DFT results

crystal, space group, theory, remark, result
hexagonal NaCuS, P6₃/mmc, PET-OMat-S (machine-learned potential), without LO-TO splitting, ω_max(Γ) 258 cm⁻¹
orthorhombic AlBNP, Pmm2, LDA, -, density of states within about 0.2 eV of the Fermi energy 0.164 states/eV per atom; avg. Fermi velocity vF 8.489 10⁵ m/s